DFT results

Compound & Space group & Case & Functional & Remark & Result \\
\hline
TiSi₂ & Fddd & randomly distributed Ti vacancies, 6.2 defects per 100 lattice sites, i.e. 19% of the Ti sublattice, static lattice, directionally averaged & PBEsol + Kubo-Greenwood & not checked against measurements & residual (zero-temperature) resistivity 115 micro-ohm cm; residual resistivity per unit defect concentration 19 μΩ cm per % of sites \\
Al2Y & Fd-3m & antisite disorder, long-range order parameter 0.01, where 1 is ordered and 0 random, atoms at rest, averaged over directions & LDA + Kubo-Greenwood on PBEsol geometries & not checked against measurements; the lattice partly rebuilt itself on relaxing; a cell changed shape, which a film might not allow & residual (zero-temperature) resistivity 152 micro-ohm cm \\